formula  space group  case  theory  remark  result
rock-salt VO  Fm-3m  on the lattice of VN  DFT (LDA)  -  average nearest-neighbour interatomic distance 2.024 Å; ⟨dNN⟩ (O site, 6-fold coordination) 2.024 Å
GaAl₂PAs₂  I4̄m2, no. 119  -  GFN1-xTB (tight binding)  -  lowest zone-centre optic mode frequency (negative when imaginary) 63.78 cm-1
cubic tungsten monocarbide  -  -  DFT (r2SCAN)  doubtful: it includes the strain energy of another functional's geometry  total energy with respect to the WC structure type 470.3 meV per atom
Sc₂AlN₃  P3̄m1, no. 164  -  DFT (PBEsol)  -  atomic volume 10.2 Å3/atom